Within PBEsol ΔSCF on r2SCAN+rVV10 geometries, a surface Cu atom (bonded to 9 Cu, and to I of the adsorbate; level with the adsorbate-free surface's top heavy atom; one of 6 alike) beside reacted BI3 (split into BI (on Cu) and 2 × I (on Cu)) on pristine copper (111) substrate (surface coverage 1.14 nm⁻²) (remark: its lab check passed, but had no case like this; other products may be lower) is found to have a binding energy of the Cu 2p3/2 photoemission line (zero at the Fermi level, calibrated using one measured line) of 932.69 eV and a XPS chemical shift of Cu 2p3/2 from the substrate component of -0.12 eV.